Computed values

Compound  Space group  System  Functional  Remark  Result
CrO₄Sc  I4₁/amd  -  PBEsol  -  enthalpy of formation -2.55 eV/atom
Ag₆CaY₂  P6/mmm  (101̄0) face, 7.0 Å thick film  HSE06  -  average DOS within approximately ±0.2 eV of the Fermi level 0.384 states/eV per atom
Al₄AuSc₅  P4/mmm  (110) face, 9.5 Å thick film  HSE06  doubtful: it includes the strain energy of another functional's geometry  surface energy σ 1.33 J/m^2
CrHO₂  Cc  -  PBEsol+DMFT  -  max. long-lived d moment (PM state) 2.931 μ_B; largest equal-time local magnetic moment of any d shell 3.065 μ_B
SeSi  Cmc2₁  nanosheet, 2 monolayers  HISS  -  ionization potential 5.47 eV
AmF₂O₂Rb  R3̄m  -  PBEsol  -  wavenumber of the lowest-lying optical phonon at the Brillouin zone centre (negative if imaginary) 85.78 1/cm
CoCuIn₃  P3m1  Al dopant on an In site (next to 3 Co and 3 Cu), sublattice concentration 1/18  HSE06  -  average DOS within approximately ±0.4 eV of the Fermi level 0.302 states/eV per atom
NaOTl  Pmmn  Pb dopant on a Tl site, sublattice concentration 1/8  TASK  -  theoretical widest band gap in the vicinity of the Fermi level 0.954 eV; theoretical energy gap between occupied and unoccupied states 0.545 eV
BiIn3S6  P21/m  (010) surface, 5.8 Å film  HSE06  -  electron affinity (EA) 4.60 eV
AuHS  Aem2  nanosheet, 3 monolayers  HSE06+D3  -  thickness t measured between outermost atomic centres 13.91 angstrom; average interlayer distance d 5.048 angstrom
LaO₆Y₃  R3  Sr dopant on a La site, sublattice concentration 1/4  r²SCAN+D3(BJ)  doubtful: it includes the strain energy of another functional's geometry  substitution energy E_sub 4.01 eV
In₂NiPd  Fm3̄m  (110) face, 9.0 Å thick film  LDA  -  average DOS within approximately ±0.2 eV of the Fermi level 0.475 states/eV per atom
CaLa₂Si₂  P4/mbm  Zn dopant on a Si site, sublattice concentration 1/12  PBEsol  -  substitution energy E_sub 1.38 eV
AlInSc  P6̄m2  neutral In-on-Sc antisite defect, 36-atom host supercell, chemical potentials taken from the elemental phases  r2SCAN  -  E_f 2.13 eV
Ni2Zr3Ge4  C2/m  (010) surface, 8.0 Å film  HSE06  -  theoretical E_g 0.00 eV
NZnZr₂  R3̄m  -  PET-OMat-S (machine-learned potential)  -  V/N 16.3 Å³/atom
CaPPt  Pmc2₁  -  r2SCAN  -  length of lattice vector a 4.354 angstrom; unit-cell edge length b 8.324 angstrom; c 6.531 angstrom
ordered K₃Zn₀.₅Cd₀.₅H₅  I4̄2m  -  WC  -  harmonic mean of the directional hole effective masses 1.864 m_e
Ga₂MgPd₅  I4/mmm  neutral Pd-site vacancy (next to 4 Ga, 2 Mg and 6 Pd), supercell of 32 atoms  LDA  -  average DOS within approximately ±0.4 eV of the Fermi level 0.291 states/eV per atom
GaGeMn₂  I4mm  (110) face, 5.7 Å thick film  HSE03  doubtful: it includes the strain energy of another functional's geometry  surface energy σ 0.92 J/m^2
As₂In₇P₂Sb₃  I4̄m2  S dopant on a Sb site (site 1 of 2), sublattice concentration 1/6  HSE06  -  theoretical energy gap between occupied and unoccupied states 0.000 eV
ScSiTe₃  P3̄1m  nanosheet, number of layers: 1  N12  -  ionization potential 5.05 eV
HfS₆VZr  -  nanosheet  HSEsol  -  theoretical widest band gap in the vicinity of the Fermi level 0.811 eV; theoretical energy gap between occupied and unoccupied states 0.811 eV; maximum site-projected spin moment 1.038 μ_B
Zr2Nb3Fe  R-3m  Ta substituting for Nb, 1 in 12  BEEF-vdW  -  average DOS within approximately ±0.4 eV of the Fermi level 0.939 states/eV per atom
ordered Cd₀.₂₅Zn₀.₇₅S₀.₇₅Se₀.₂₅  Pmm2  As dopant on a Se site, sublattice concentration 1/4  r2SCAN  doubtful  total spin magnetic moment of the cell 0.263 μ_B; maximum site-projected spin moment 0.062 μ_B
Mg3ZnO4  Imm2  -  PBEsol  -  theoretical widest band gap in the vicinity of the Fermi level 2.411 eV; theoretical energy gap between occupied and unoccupied states 2.411 eV
Hf2Zr4CN5  Pmmm  neutral Zr vacancy (site 1 of 3), 48-atom cell, from the pure elements  HSE06  doubtful: it includes the strain energy of another functional's geometry  E_f 4.25 eV
Co₄Cr  I4/m  (001) face, 3.4 Å thick film  r2SCAN  doubtful: the cells may be in different spin or electronic states, so their differences needn't come from the stated change  WF 4.31 eV
CaF₆LaNa  P3  Hf dopant on a La site, sublattice concentration 1/6  r²SCAN+D3(BJ)  doubtful: the cell isn't fully relaxed  substitution energy E_sub 4.63 eV
BaPb₂S₃  P3̄m1  P dopant on a S site (next to 3 Ba and 3 Pb), 16.7% P doping  PBEsol  -  theoretical widest band gap in the vicinity of the Fermi level 0.801 eV; theoretical energy gap between occupied and unoccupied states 0.000 eV
AlC₂Zr₃ MAX phase  -  Ti dopant on a Zr site (3-fold site), sublattice concentration 1/24  PBEsol  -  average DOS within approximately ±0.4 eV of the Fermi level 0.310 states/eV per atom
MgO₂Sn  Pmm2  nanosheet, number of layers: 1  LDA  doubtful  electron affinity (EA) 2.48 eV